DFT results

With N12, we obtain for trigonal PtZrHfS6 (space group P3m1) an electron effective mass m* of 0.63 m₀.

With PET-OMAD-S (machine-learned potential), we obtain for tetragonal Ga2AuPSe2 (space group I-4m2) an elastic stiffness c44 of 36.45 GPa, a polycrystalline Poisson's ratio ν (Hill average) of 0.332, a polycrystalline longitudinal elastic wave velocity vl of 4.056 km s⁻¹, a transverse acoustic velocity vT in polycrystalline form of 2.032 km s⁻¹ and an elastic-constant Debye temperature TD of 239.5 K.

With HSE06, we obtain for triclinic ordered Zr1.5Ti0.5Ta3Si4 (space group P1) (remark: doubtful: it includes the strain energy of another functional's geometry) a formation enthalpy of -0.88 eV/atom.

Calculations on monoclinic Zr5Al15La3O37 (space group Cc) with r2SCAN+D3(BJ) (remark: doubtful: the cell isn't fully relaxed) yield an average volume per atom of 11.0 Å3/atom.